CoSi2(001)/Si(001) interface (sevenfold) with interstitial H, at a coverage of 1.69 × 10¹⁴ atoms cm⁻² by hybrid DFT (HSE06) (remark: an idealized interface; the same calculation in r2SCAN failed its lab check) -> Schottky barrier height for electrons 0.67 eV, hole Schottky barrier height 0.48 eV
orthorhombic RuSb2(010) with a fluorite-type NiSi2(111) overlayer by r²SCAN+rVV10 -> shortest nearest-neighbor distance across the interface 2.50 Å, interface dipole 0.02 eV
SrHfO3(001) (orthorhombic perovskite type) covered by Ta(110) by r²SCAN+rVV10 with HSE06 band edges -> Φ_Bn 1.46 eV
AlGaAs2 channel with an a-Si0.7Hf0.3O1.71N0.19 dielectric by DFT (r2SCAN) (remark: a learned potential made the glass; this method failed its lab check) -> mass density of the insulator 3.913 g/cm³, high-frequency dielectric constant of the insulator 2.648
CaSn in contact with a-HfO2 by DFT (r2SCAN) (remark: a learned potential made the glass) -> workfunction of the detached gate metal 2.759 eV, ideal work of separation with unrelaxed surfaces 2.067 J/m2
orthorhombic Sb2S3(100)/tetragonal InGaP2(100) [zincblende (110)] heterojunction by r²SCAN+rVV10 with HSE06 band edges -> band offset VBM(Sb2S3) − VBM(InGaP2) -0.83 eV, band offset CBM(Sb2S3) − CBM(InGaP2) -0.83 eV
bilayer LuAgP2Se6 by r²SCAN+rVV10 -> out-of-plane interlayer force constant per unit area 42.3 GPa/nm, shear stiffness K_s 16.9 GPa/nm, interlayer gap d_gap (nucleus to nucleus) 3.186 Å
bilayer B2S2O9 by r²SCAN+rVV10 (remark: this method failed a lab check: normal stiffness) -> out-of-plane interlayer force constant per unit area 42.7 GPa/nm
crystalline MoZrN2 on amorphous HfO2 with 2 O/nm² between them by DFT (r2SCAN) (remark: a learned potential made the glass; this method failed its lab check) -> EWF 4.175 eV
YIn on N-terminated diamond(001) by r²SCAN with HSE06 band edges (remark: this method failed its lab check) -> Φ_Bn 3.35 eV, Φ_Bp 1.95 eV
SrSi on 4H-SiC(000-1) by r²SCAN with HSE06 band edges (remark: this method failed its lab check) -> Φ_Bn 2.75 eV, Φ_Bp 0.38 eV
L12 ThRh3(100)/monoclinic As2Te3(100) stack by r²SCAN+rVV10 with HSE06 band edges (remark: this method failed a lab check: a barrier's change between two metals on one substrate) -> Φ_Bn 0.25 eV, Φ_Bp 0.42 eV